Calculated properties

[DFT (PBEsol)] monoclinic ordered Zr0.5Ti0.5O2 (space group Cm): electron effective mass = 1.89 mₑ
[PBE0] rhombohedral ordered Hg0.5Mg0.5Se (space group R3m): theoretical energy band gap = 1.8 eV
[HSEsol] monoclinic manganese oxide (Mn5O8) (space group C2/m): net magnetic moment μ = 0.1 Bohr magnetons per atom
[LDA+SOC] rhombohedral Hg-In compound HgIn (space group R-3m), +2.4% (0001) biaxial strain, out-of-plane dimension fixed: density of states N(E) averaged over approximately EF ± 0.2 eV = 0.458 states/eV per atom, mean carrier speed at the Fermi energy = 11.59 10⁵ m/s
[DFT (PBEsol)] hexagonal silver indium sulfide (AgInS2) (space group P63/mmc): calculated density = 6.120 g/cm3, average nearest-neighbor distance = 2.662 Å, unit cell dimension a = 3.710 Å, cell parameter along the c axis = 13.06 Å, average Ag-site bond length (6 nearest neighbors) = 2.760 Å [measured: AgInS2 (chalcopyrite, I-42d): density 5 g/cm³ (low-temperature form)]
[PET-OMat-S (machine-learned potential)] Cu4VO4 (space group I-4): elastic stiffness coefficient c44 = 40.33 GPa, Poisson's ratio (Hill) = 0.396, longitudinal wave speed cL in a polycrystal = 4.844 km/s, transverse elastic wave velocity in the polycrystal = 2.009 km/s, elastic-constant Debye temperature TD = 298.4 K
[DFT (PBEsol)] tetragonal barium strontium zirconium oxide (BaSrZr2O6) (space group P4/mmm), ordered P4/mmm structure with 67% unlike-atom pairs: calculated density = 5.815 g/cm3, average nearest-neighbor distance = 2.249 Å
[DFT (PBE)] cubic barium zirconium iron oxide (Ba2ZrFeO6) (space group Fm-3m): maximum local spin moment = 3.141 μ_B
[DFT (PBE)] tetragonal hafnium zirconium titanium oxide (HfZr2TiO8) (space group I-4): electron effective mass = 2.81 mₑ
[DFT (PBE)] rhombohedral ordered Hg0.5Zn0.5S (space group R3m), at a pressure of 6 GPa: theoretical energy band gap = 0.5 eV
[DFT (PBEsol)] tetragonal PbCsBr2I (space group P4/mmm), (100) in-plane biaxial strain of +0.8%: E(ε) − E(0) = 0.818 meV/atom, half-trace of the in-plane stress tensor (compression negative) = 0.392 GPa
[EAM (force field)] CoCu (space group C2/m): G_Hill = 59.30 GPa, polycrystalline Young's modulus (Hill) = 154.8 GPa, Poisson's ratio (Hill) = 0.305, longitudinal wave speed cL in a polycrystal = 4.888 km/s, transverse elastic wave velocity in the polycrystal = 2.588 km/s, elastic-constant Debye temperature TD = 381.7 K
[DFT (PBE)] trigonal ZnPb2STe2 (space group P3m1): E_f = -0.3 eV atom⁻¹
[r2SCAN meta-GGA] 4H diamond (carbon): elastic-constant Debye temperature TD = 2279 K [measured: C (diamond, Fd-3m): Debye temperature 1860 K (approximate)]
[DFT (PBE)] monoclinic Mn-Fe-Pt-Ni compound MnFePt2Ni4 (space group C2/m): cell volume per atom = 13 Å³/atom
[PET-MAD-S 1.6 (machine-learned potential)] TiSiC2 (space group P3m1): G_Hill = 107.0 GPa, polycrystalline Young's modulus (Hill) = 268.7 GPa, elastic stiffness coefficient c11 = 359.9 GPa, elastic stiffness coefficient c12 = 103.6 GPa, elastic stiffness coefficient c13 = 80.79 GPa, elastic stiffness coefficient c33 = 398.6 GPa
[DFT-LDA] orthorhombic tantalum vanadium nitride (TaV7N8) (space group Fmm2): density of states N(E) averaged over approximately EF ± 0.4 eV = 0.187 states/eV per atom
[PET-MAD-S 1.6 (machine-learned potential)] MoSi2-type CuHf2, +1.2% uniaxial strain parallel to [001] (remark: without LO-TO splitting): highest optical phonon frequency at Γ = 157 1/cm
[PBE+U] tetragonal barium manganese cobalt oxide (Ba2MnCoO6) (space group P4/mmm): density of states N(E) averaged over approximately EF ± 0.2 eV = 0.621 states/eV per atom, spin polarization ratio near the Fermi energy = -44.38 %, maximum local spin moment = 3.139 μ_B
[PET-MAD-S 1.6 (machine-learned potential)] GaP (space group I-4m2): E_f = 0.1 eV atom⁻¹ [measured: GaP (zincblende, F-43m): formation enthalpy -102.5 kJ/mol (300 K)]
[PBEsol+D3] tetragonal ZnCa2O2Cl2 (space group I4/mmm), at a pressure of 15 GPa: cell volume per atom = 14 Å³/atom
[DFT (PBEsol)] tetragonal ordered Al0.5Ga0.5P (space group P-4m2), -1.5% uniaxial strain parallel to [110] (remark: without LO-TO splitting): highest optical phonon frequency at Γ = 436 1/cm
[r2SCAN+D3(BJ)] monoclinic BiSbSe3 (space group Cm): theoretical smallest valence-to-conduction band gap at the same k-point = 0.460 eV
[DFT (PBE)] tetragonal potassium tetrafluorogallate (KGaF4) (space group I-4m2): theoretical smallest valence-to-conduction band gap at the same k-point = 4.883 eV